Simulation summary

Crystal	Symmetry	Method	Phonon frequency ω of the mode with the highest Raman intensity [1/cm]	Percent area of the most intense Raman band	Scattering efficiency of the strongest Raman-active phonon [×10⁻⁹ per cm per sr]	Raman efficiency summed over all modes [×10⁻⁹ per cm per sr]	Orientationally averaged clamped-ion permittivity
Sr₅P₃F	P6₃/mcm	r2SCAN+rVV10 and r2SCAN	251	45	1400	3100	6.99
Sr₆Te₃Se₂S	C2/m	r2SCAN+rVV10 and r2SCAN	163	56	58	100	5.05
MgGa₂TiO₆	R3	r2SCAN	703	16	87	540	4.38
Sr3Ga3Ge2NbO14	P321	r2SCAN	548	19	57	300	3.45
Cu₂InAlSe₃S	P1	r2SCAN	195	34	6700	20000	8.07
PrP₃O₉	C222₁	r2SCAN	1201	18	39	210	2.65
Cd₃BeO₄	Pmn2₁	r2SCAN	597	20	390	1900	4.94
BaMgSiO4	P63	r2SCAN	864	14	15	100	2.80